First-principles data

crystal  space group  case  theory  remark  result
V2W7  P-3m1  Re at the W position (Re_W) (next to 1 V and 7 W), 1/28 substitution  HSE06  -  density of states within about 0.4 eV of the Fermi level 0.341 states/eV per atom
Co7Pd  P-6m2  neutral Co vacancy defect (VCo) (site 1 of 3), calculated in a cell of 24 atoms  HSE06  doubtful: the run may have ended in a false, metastable or unconverged electronic or spin state  density of states within about 0.4 eV of the Fermi level 0.302 states/eV per atom; spin polarisation near the Fermi level -34.57 %; net spin moment of the cell 40.76 μB; largest spin moment on one atom 2.195 μB
L12 Pt3Ti  Pm-3m  Sn at the Ti position (SnTi), Sn doping level: 25%  PBEsol  -  density of states within about 0.4 eV of the Fermi level 0.486 states/eV per atom
Ba2CoPtO6  I4/mmm  W substituting for Pt, 1 in 4  r2SCAN  not the ground state; doubtful: the run may have ended in a false, metastable or unconverged electronic or spin state  density of states within about 0.4 eV of the Fermi level 0.383 states/eV per atom; spin polarisation near the Fermi level -88.78 %; net spin moment of the cell 18 μB; largest spin moment on one atom 2.956 μB
Cu3SbSe4  I-42m  Te at the Cu position (TeCu) (site 2 of 2), 1/12 substitution  r2SCAN  -  density of states within about 0.4 eV of the Fermi level 0.445 states/eV per atom
Bi4NiPd3Zr4  Fmm2  -  r2SCAN+D3(BJ)  -  density of states within about 0.4 eV of the Fermi level 0.678 states/eV per atom
Al5Ir6Zr  Cmmm  -  SCAN+rVV10  -  density of states within about 0.4 eV of the Fermi level 0.265 states/eV per atom
2H-NbSe2  P63/mmc  Te substituting for Nb, 1 in 8  r2SCAN+D3(BJ)  -  density of states within about 0.4 eV of the Fermi level 0.561 states/eV per atom
Pd4Yb3  R-3  Ca at the Yb position (CaYb), 1/12 substitution  SOGGA  -  density of states within about 0.4 eV of the Fermi level 0.370 states/eV per atom
C4Ta3Ti5  R3m  Hf at the Ti position (HfTi) (site 1 of 3), 1/20 substitution  r2SCAN  -  density of states within about 0.4 eV of the Fermi level 0.597 states/eV per atom
NiPSc  Pnma  -  LDA  -  density of states within about 0.4 eV of the Fermi level 0.289 states/eV per atom
C3Ge10Si3  P3m1  -  LDA  -  density of states within about 0.4 eV of the Fermi level 0.168 states/eV per atom